Computed values

* ZrRuOsAl (F-43m): RPA@PBEsol (remark: doubtful: it includes the strain energy of another functional's geometry) enthalpy of formation -0.54 eV/atom
* Na3GaTe4 (I-42m): r²SCAN enthalpy of formation -0.52 eV/atom
* PdCs<sub>2</sub>F<sub>3</sub>Br (Amm2): SevenNet-0+D3(BJ) (machine-learned potential) enthalpy of formation -1.95 eV/atom
* Co<sub>4</sub>Nb<sub>3</sub>Ge<sub>4</sub> (Immm): N12 (remark: doubtful: it includes the strain energy of another functional's geometry) enthalpy of formation -0.58 eV/atom
* GaFeBa<sub>2</sub>O<sub>5</sub> (Ima2): PBE+U enthalpy of formation -2.51 eV/atom
* AlTa<sub>4</sub>Ge (I422): vdW-DF3-opt2 (remark: doubtful: it includes the strain energy of another functional's geometry) enthalpy of formation -0.25 eV/atom
* Al<sub>5</sub>Ta (R32): LAK (remark: doubtful: it includes the strain energy of another functional's geometry) enthalpy of formation -0.21 eV/atom
* HSbS<sub>2</sub> (C2/m): PET-OMat-S+D3(BJ) (machine-learned potential) enthalpy of formation -0.29 eV/atom
* LuAsSb (P4/nmm): LDA (remark: doubtful: it includes the strain energy of another functional's geometry) enthalpy of formation -0.70 eV/atom
* Zn<sub>2</sub>Ni<sub>5</sub>Cu (I4/mmm): LDA (remark: doubtful) enthalpy of formation -0.13 eV/atom
* In<sub>2</sub>Ni<sub>3</sub>PtZr<sub>2</sub> (P-4m2): LAK (remark: doubtful: it includes the strain energy of another functional's geometry) enthalpy of formation -0.47 eV/atom
* Al<sub>2</sub>Li<sub>5</sub>Ca<sub>2</sub> (P4/mmm): rSCAN (remark: doubtful: it includes the strain energy of another functional's geometry) enthalpy of formation -0.02 eV/atom
* Al<sub>6</sub>RhIrNb<sub>4</sub> (P-3m1): r²SCAN enthalpy of formation -0.70 eV/atom
* C<sub>10</sub>H<sub>6</sub>Se<sub>2</sub> (P-1): rVV10 enthalpy of formation 0.05 eV/atom
* WTa<sub>2</sub>S<sub>4</sub>Se<sub>2</sub> (P3m1): HSE06+D3(BJ) enthalpy of formation -1.05 eV/atom
* α-AgSbS<sub>2</sub> (C2/c), started as C2: LDA enthalpy of formation -0.26 eV/atom [expt.: AgSbS2 (phase not stated): formation enthalpy = -103 kJ/mol (298 K, EMF)]
* GaCuMg<sub>2</sub>Se<sub>4</sub> (Ama2): PET-MAD-S 1.6 (machine-learned potential) enthalpy of formation -0.98 eV/atom
* AgTl<sub>5</sub>O<sub>2</sub>Te (P4/mmm): r²SCAN enthalpy of formation -0.34 eV/atom
* SrAg3 (Pmmn): r²SCAN+SOC enthalpy of formation -0.18 eV/atom
* AgIn3Sb3 (I4mm): PBEsol enthalpy of formation 0.09 eV/atom
* Co<sub>2</sub>FeMnAs<sub>2</sub> (Pmc2<sub>1</sub>): PBEsol enthalpy of formation -0.26 eV/atom
* OsFe<sub>2</sub>B<sub>3</sub> (R32): LDA (remark: doubtful: it includes the strain energy of another functional's geometry) enthalpy of formation -0.27 eV/atom
* Al<sub>4</sub>PtNiIr<sub>4</sub>Mn<sub>2</sub>Hf<sub>4</sub> (I-42m): r²SCAN enthalpy of formation -0.82 eV/atom
* Bi<sub>2</sub>Ti<sub>3</sub>ScP<sub>2</sub> (P3m1): r²SCAN enthalpy of formation -0.93 eV/atom
* Sn<sub>4</sub>CoPd<sub>2</sub> (C2/m): r²SCAN enthalpy of formation -0.20 eV/atom
* IrV<sub>9</sub> (C2/m): vdW-DF-C09 (remark: doubtful: it includes the strain energy of another functional's geometry) enthalpy of formation -0.23 eV/atom
* Zr<sub>5</sub>Se<sub>4</sub> (I4/m): SevenNet-l3i5 (machine-learned potential) enthalpy of formation -1.18 eV/atom
* PdMnSeS<sub>3</sub> (Cm): LDA (remark: doubtful: it includes the strain energy of another functional's geometry) enthalpy of formation -0.50 eV/atom
* NiCo<sub>2</sub>Si<sub>2</sub> (P3m1): PET-OMat-S (machine-learned potential) enthalpy of formation -0.11 eV/atom
* Y<sub>2</sub>Ti<sub>6</sub>N (P-3m1): r²SCAN+SOC enthalpy of formation -0.31 eV/atom
* ZnCa<sub>4</sub>Se<sub>5</sub> (R-3m): PBEsol enthalpy of formation -1.68 eV/atom
* HgCa<sub>2</sub>O<sub>3</sub> (Immm): TM enthalpy of formation -2.18 eV/atom